DFT results

[PET-OMat-S (machine-learned potential)] GaScCu2O4 (P-3m1, No. 164), Sn-for-Sc substitution (Sn_Sc), 1 in every 4 substituted: substitution energy = 6.28 eV
[PBEsol] SiTiN2 (R-3m, No. 166), W-for-Ti substitution (W_Ti), 1 in every 7 substituted (remark: doubtful: it includes the strain energy of another functional's geometry): substitution energy = 3.18 eV
[r2SCAN] LuNaS2 (R-3m, No. 166), K-for-Na substitution (K_Na), 1 in every 7 substituted: substitution energy = 0.15 eV
[MS2] Ge2SiN4 (R3m, No. 160), Sb-for-Ge substitution (Sb_Ge) (4-fold site), 1 in every 8 substituted (remark: doubtful: it includes the strain energy of another functional's geometry): substitution energy = 3.67 eV
[PET-OMat-S (machine-learned potential)] Co2CeSi2 (I4/mmm, No. 139), La-for-Ce substitution (La_Ce), 1 in every 5 substituted: substitution energy = 0.28 eV
[r2SCAN] coloradoite (HgTe), Al-for-Hg substitution (Al_Hg), 1 in every 16 substituted (remark: doubtful): substitution energy = -0.43 eV
[rev-vdW-DF2] WGeSi (I4mm, No. 107), Sn-for-Ge substitution (Sn_Ge), 1 in every 9 substituted (remark: doubtful: it includes the strain energy of another functional's geometry): substitution energy = 1.43 eV
[rev-vdW-DF2] PbSb2Te4 (R-3m), P substituting for Te (3-fold site), 1 in 16: substitution energy = 0.93 eV
[r2SCAN] gray antimony (Sb), Te on a lattice site (Te_Sb), 1 in every 32 substituted: substitution energy = 0.38 eV
[PET-OMat-S (machine-learned potential)] In2MgSe4 (R-3m, No. 166), Ga-for-Mg substitution (Ga_Mg), 1 in every 4 substituted (remark: doubtful: it includes the strain energy of another functional's geometry): substitution energy = 1.77 eV
[PET-OMat-S (machine-learned potential)] WSiC2 (P63mc, No. 186), N-for-C substitution (N_C) (4-fold site), 1 in every 16 substituted: substitution energy = -1.60 eV
[rev-vdW-DF2] WMoSeTe3 (P3m1), Bi substituting for Te (site 1 of 3), 1 in 12 (remark: doubtful): substitution energy = 1.42 eV
[LDA] antifluorite K2Te, I-for-Te substitution (I_Te), 1 in every 8 substituted (remark: doubtful: it includes the strain energy of another functional's geometry): substitution energy = 0.25 eV
[PET-OMat-S (machine-learned potential)] wurtzite GaN (P63mc), Sb substituting for Ga, under +0.75% of biaxial strain in the (0001) plane, 1 in 18: substitution energy = 4.14 eV
[PBE+D3(BJ)] MoNbS2Se2 (P-6m2, No. 187), Bi-for-Mo substitution (Bi_Mo), 1 in every 4 substituted: substitution energy = 4.76 eV
[PET-OMat-S (machine-learned potential)] InAlO3 (R3c), Zn substituting for Al, 1 in 8: substitution energy = 4.83 eV
[LDA] ZnHgTe2 (R3m, No. 160), In-for-Zn substitution (In_Zn), 1 in every 7 substituted (remark: doubtful): substitution energy = 0.50 eV
[PBE] WMo3N4 (Fmm2), O substituting for N (next to 5 Mo and 1 W), 1 in 12 (remark: doubtful: it includes the strain energy of another functional's geometry): substitution energy = -0.06 eV
[PBEsol] TaNb2N3 (P-6m2), W substituting for Ta, 1 in 4: substitution energy = 1.54 eV
[PBE+D3(BJ)] GaTe, Sb-for-Te substitution (Sb_Te) in a sheet, 1 in every 18 substituted (remark: doubtful: it includes the strain energy of another functional's geometry): substitution energy = 1.42 eV
[PET-OMat-S (machine-learned potential)] Al3GaPSb2As (Pm, No. 6), Te-for-Sb substitution (Te_Sb) (next to 4 Al), 1 in every 8 substituted: substitution energy = -0.21 eV
[r2SCAN] FeB-type HfSi, Nb-for-Hf substitution (Nb_Hf), 1 in every 16 substituted: substitution energy = 0.51 eV
[PBE] HfZrSnS6 (P3m1), Bi substituting for Zr, 1 in 4 (remark: doubtful: it includes the strain energy of another functional's geometry): substitution energy = 5.45 eV
[LAK] OsZrP (P31m, No. 157), S-for-P substitution (S_P) (next to 6 Os and 3 Zr), 1 in every 9 substituted (remark: doubtful: it includes the strain energy of another functional's geometry): substitution energy = 1.37 eV